DFT results

Crystal, Theory, Remark, Thermodynamic threshold (T = 0 K) [eV]
gas-phase ion-pair formation e⁻ + Mo(NtBu)2H2 → Mo(NtBu)2H⁺ + H⁻ + e⁻, B2GP-PLYP-D3(BJ)//ωB97X-D3(BJ), not checked against measurements, 8.81
electron-impact fragmentation of Rh(O2CH)2 gas into the positive ion Rh(O2CH)⁺ and the negative ion O2CH⁻, B2GP-PLYP-D3(BJ)//ωB97X-D3(BJ), not checked against measurements, 8.84
reaction PH2(SiH3)(g) + e⁻ → PH(SiH3)⁻(g) + H(g), ωB97M-V//ωB97X-D3(BJ), not checked against measurements, 1.62
gas-phase dissociative electron attachment e⁻ + AsHEt → AsH⁻ + C2H5, r²SCAN-D4//ωB97X-D3(BJ), not checked against measurements, 1.18